Computed values

According to transition-state theory on PBEsol with r2SCAN+rVV10's prefactor, an isolated W adatom at the A-type step (square microfacet) of Re(0001) (remark: the same calculation in r2SCAN+rVV10 missed its lab check on barriers) has a rate per path of hopping along the step's foot (25 °C) of 0.0027 s⁻¹, a rate per path of hopping along the step's foot (100 °C) of 2.8 s⁻¹, a rate per path of hopping along the step's foot (250 °C) of 7800 s⁻¹ and a rate per path of hopping along the step's foot (400 °C) of 630000 s⁻¹.
According to r2SCAN on HSE06 geometries, a Zn–Co defect pair (Zn_Si–Co_i) in Si (charge -1, spin 1, about C3v symmetry, nucleus: Si with 4 Si at 2.36 to 2.39 Å and 1 Co at 2.78 Å, 2.78 Å from the atom with the most spin, mean of 3 alike) (remark: the isotropic part lacks core polarization) has an isotropic ²⁹Si hyperfine coupling a of -11.9 MHz and an axial ²⁹Si hyperfine coupling b (A∥ = a + 2b) of -0.80 MHz.
At the r2SCAN level, an additional aluminum atom in the amorphous GeSe2 matrix (q = +3, midgap Fermi level, mean over the most stable site in each supercell) (remark: not checked against measurements; a learned potential made the glass; the guest binds to a flaw of the glass in some cells) shows a solution energy (against bulk Al) of 0.50 eV and a solution energy (against a free Al atom) of -3.09 eV.
At the B3LYP-D4/C-PCM level, the fifth transition state in the aqueous cleavage of the Si-N bond of SiF3-NHSi(OH)3 (a cluster model of silicon nitride) by H3PO4 (3 further explicit waters, etchant at 1 mol/L, associative path; at this point: Si-N breaks) shows a Si-N distance (bond to the leaving group) of 3.132 Å and a magnitude of the imaginary frequency of 61 cm-1.
According to r2SCAN, an interfacial N dangling bond backed by three Ga, with F added, in Al2O3/Al0.25Ga0.75N(0001) (1.2 Å deep in Al0.25Ga0.75N, interface 2, N-face (000-1) Al0.25Ga0.75N/Al2O3) (remark: one site in one model; the site was built around H, so may be tight; a lower structure may be missing; the passivant doesn't stay bonded at the defect; the defect moves or rebonds away from this site; its depth differs with its charge; not checked against measurements) has a passivation reaction energy (negative if exothermic) exchanging atoms with F2 molecules (Fermi level at mid-gap of Al0.25Ga0.75N) of -2.41 eV and a passivation reaction energy (negative if exothermic) from HF, releasing 1/2 H2 (Fermi level at mid-gap of Al0.25Ga0.75N) of 0.41 eV.
At the HSE06 on r2SCAN geometries level, O-doped Ge (Fd-3m, 3.12 at.% substitutional O, 1.4×10²¹ cm⁻³) (periodic array of neutral dopants, at the undoped r2SCAN lattice, site symmetry mm2, no spin-orbit coupling, conduction band edge taken at L) (remark: not checked against measurements; the band edge that is followed isn't the host's outermost in this method) shows a theoretical band gap of the undoped host of 0.733 eV.
At the LAK ΔSCF on r2SCAN geometries level, a random atom in amorphous mixed oxide of indium, gallium and zinc in the atomic proportions 1:3:2 (pristine) (remark: not checked against measurements; a learned potential made the glass) shows a core-level O 1s binding-energy shift (relative to its element's mean in the defect-free film, mean over the 4 sites where it's bonded to 1 Ga and 2 Zn) of -0.31 eV, a core-level O 1s binding-energy shift (relative to its element's mean in the defect-free film, mean over the 3 sites where it's bonded to 1 Ga and 3 Zn) of -0.27 eV, a core-level O 1s binding-energy shift (relative to its element's mean in the defect-free film, mean over the 4 sites where it's bonded to 2 In and 1 Ga) of -0.50 eV, a core-level O 1s binding-energy shift (relative to its element's mean in the defect-free film, mean over the 7 sites where it's bonded to 1 In and 2 Ga) of 0.14 eV, a core-level O 1s binding-energy shift (relative to its element's mean in the defect-free film, mean over the 5 sites where it's bonded to 1 In, 1 Ga and 1 Zn) of -0.38 eV and a core-level O 1s binding-energy shift (relative to its element's mean in the defect-free film, mean over the 3 sites where it's bonded to 1 In and 3 Zn) of -0.42 eV.
At the ωB97X-D3(BJ) level, gaseous Zr(N(CH3)2)3(NH2) shows a dipole moment of 0.41 D.
At the binary-encounter-Bethe (BEB) theory on G0W0 levels//ωB97X-D3(BJ) level, gaseous Bi(OMe) (name: methoxobismuth) (remark: not checked against measurements) shows an electron energy at the peak of the ionization cross section of 64 eV.
According to harmonic transition-state theory on RPBE//rev-vdW-DF2, the reaction W((CH3)3CN)2(N(CH3)2)2* → W(CH3C(CH2)(CH3)N)((CH3)3CN)(N(CH3)2)2* + H* on Si-terminated tetragonal WSi2(112) has a log10 of the forward rate constant in s⁻¹ (200 °C) of -6.2, a log10 of the forward rate constant in s⁻¹ (300 °C) of -2.9, a log10 of the forward rate constant in s⁻¹ (400 °C) of -0.6, a log10 of the backward rate constant in s⁻¹ (300 °C, per site at unit coverages) of -4.5 and a log10 of the reaction probability per collision from the gas (300 °C) of -26.9.
At the r2SCAN-D4/SMD//B3LYP-D4 level, the aqueous cleavage of the Ga-O bond of GaF2(H2O)-OGa(OH)2(H2O) (a cluster model of Ga2O3) by H3PO4 (3 further explicit waters, etchant at 1 mol/L, a path on which the metal first binds the new group) (remark: this method missed its lab check; includes the metal's uptake of water; the metal may hold too few waters; forms with a further bridge, which can be much lower, were left out) shows a Gibbs energy of the reactant complex relative to the separated reactants (25 °C) of -58.9 kJ/mol, a Gibbs energy of the first transition state relative to the separated reactants (Ga-O forms, 25 °C) of -27.1 kJ/mol, a Gibbs energy of the intermediate relative to the separated reactants (with the bond whole and a new group other than water on the metal, 25 °C) of -66.3 kJ/mol, a Gibbs energy of the second transition state relative to the separated reactants (Ga-O breaks, 25 °C) of -39.1 kJ/mol and a Gibbs energy of the product complex relative to the separated reactants (25 °C) of -64.3 kJ/mol.
At the r2SCAN+rVV10 level, a wurtzite-phase Al0.67Sc0.33N (0001) layer between two grounded Ti-terminated TiN (111) contacts (8 cation planes thick, ordered alloy with zigzag chains of the rarer cation, rock-salt TiN strained to fit the film, abrupt single-domain model, with Mo in place of the metal of the electrode's first plane at its top interface, polarized away from the top interface, at the interface that the polarization points away from) (remark: not checked against measurements; the electrode is strained by up to 5.6%; an electrode reconstructed) shows a distance from the film's outermost cations to the electrode's first plane of 2.47 Å, a buckling of the electrode's first plane of 0.08 Å, a Bader charge of the nearer half of the electrode of 3.60 e/nm², a mean Bader charge of the film's outermost N of -2.01 e and a greatest height of the film's N beyond its outermost cations of 0.85 Å.